DFT results

HCN adsorbed on Si-terminated C49-TiSi2(021) (axes a < c < b); RPBE//rev-vdW-DF2 (remark: the same calculation in rev-vdW-DF2 missed its lab check on binding energies); ΔG_ads (harmonic approximation, 200 °C, 10 Pa): 0.15 eV; ΔG_ads (harmonic approximation, 300 °C, 10 Pa): 0.42 eV; ΔG_ads (harmonic approximation, 400 °C, 10 Pa): 0.68 eV
wurtzite Al0.75Sc0.25N with 2.08% of the anions replaced by As, stress-free, one quasi-random Al36Sc12N47As cell; r2SCAN+rVV10; V/N_cation: 22.79 Å3; axial ratio c/a: 1.545; mean wurtzite u value: 0.3925
Si(001)-(2×1) surface terminated with hydrogen except at the reaction site, band of the wag of SiH2 bonded to Cl and Ge (one mode per cell) at the reacting site after the step SiH2Cl2(g) → SiH2Cl* + Cl* (at neighbouring atoms of two dimers in one row (bare Ge and bare Ge)), 2.4 nm² cell; rev-vdW-DF2 (remark: not checked against measurements; the product may have lower forms); out-of-plane IR intensity per cell: 78 km/mol
polar orthorhombic HfO2 (space group Pca2₁), (011) film at +3% biaxial strain, uniform polarization reversal through the tetragonal structure; r2SCAN (remark: not checked against measurements; the tetragonal structure is distorted); activation barrier for ferroelectric switching: 55.5 meV per formula unit; spontaneous polarization P_s (half the switched charge along c): 40.3 μC/cm2